Simulation summary

At the harmonic transition-state theory on rev-vdW-DF2 level, the reaction H2* → 2 H* on Si-terminated PtSi(011) (axes b < a < c) precovered with 6.3 Cl per nm² (1.58 nm² cell) (remark: this method missed its lab check on clean surfaces' barriers; the surface itself rearranges) shows a 200 °C forward rate constant, log10(k/s⁻¹) of 3.2, a 300 °C forward rate constant, log10(k/s⁻¹) of 4.2, a 400 °C forward rate constant, log10(k/s⁻¹) of 4.9, a log10 of the backward rate constant in site⁻¹ s⁻¹ at 300 °C and unit coverages of 7.9 and a common logarithm of the reaction probability per surface collision from the gas phase at 300 °C, layer blocking not included of -6.9. At the r2SCAN+rVV10 level, the reaction O-Ta(NMe2)4* + H2O → O-Ta(NMe2)3(OH)* + HNMe2 (co-reactant's ligand exchange; following O-H* + Ta(NMe2)5 → O-Ta(NMe2)4* + HNMe2; the grafted Ta is bonded to two O of the surface) on hydroxylated m-ZrO<sub>2</sub>(001) (7.5 bridging OH nm⁻²) (1.07 nm² cell) (remark: the saddle covers only a later part of the step) shows a zero-point energy correction to the activation barrier from the adsorbed state of -0.04 eV and a zero-point correction to E<sub>TS</sub> − E(separated reactants) of 0.07 eV. According to HSE06 on r2SCAN geometries, an O vacancy holding one H (charge 0; as H on metal; the missing O was bonded to 1 In, 1 Ga and 2 Zn; nearest metals Zn at 1.8 Å, Ga at 1.9 Å, Zn at 2.1 Å, In at 2.6 Å and Zn at 3.3 Å) in amorphous In-Ga-Zn oxide (In:Ga:Zn = 4:2:3) (remark: not checked against measurements; a learned potential made the glass; it may ionize in a larger cell; this form is never the stable one in HSE06) has an rms width of the whole ESR spectrum from In, Ga and H hyperfine coupling of 106.4 mT, a standard deviation of the full EPR spectrum due to In, Ga and H hyperfine splittings excluding the largest-contributing nucleus of 40.2 mT and an unpaired-spin participation ratio relative to the cell size (about 170 atoms) of 0.039. At the r2SCAN ΔSCF on r2SCAN+rVV10 geometries level, a Ru atom (bonded to 7 C, and to 2 Al and Ru of the surface) of intact adsorbed (2,4-dimethylpentadienyl)(ethylcyclopentadienyl)ruthenium on bare RuAl(110) (coverage 1.00 per nm²) (remark: its lab check passed, but had no case like this; partly dissociated, with a bond stretched by over 18%; less sure for a transition metal in a compound) shows a ΔBE(Ru 3d5/2) vs. the substrate peak of 1.19 eV, a Ru 3d5/2 BE shift from the substrate line (initial-state part only) of 1.33 eV and a screening component of the substrate-referenced ruthenium 3d5/2 binding-energy shift of -0.14 eV.